* cubic BN (F-43m) containing 2.7×10²¹ cm⁻³ substitutional Cd on B sites (3.12% site fraction), periodic charge-neutral doping, pristine r2SCAN lattice constants: r²SCAN (remark: not checked against measurements) mean lattice strain Δa/a on cell relaxation 1.394 %, ratio of linear lattice strain to dopant concentration, ε/N 5.25 Å3, calculated band gap change due to dopant-induced lattice strain alone -0.055 eV